First-principles data

| compound | symmetry | case | theory | electronic density of states near the Fermi level (within about 0.4 eV) [states/eV per atom] |
|---|---|---|---|---|
| cubic AlRhIrMg | F4̄3m | neutral Al antisite on the Ir site (Al_Ir), supercell size: 32 atoms | r2SCAN+D3(BJ)-ATM | 0.213 |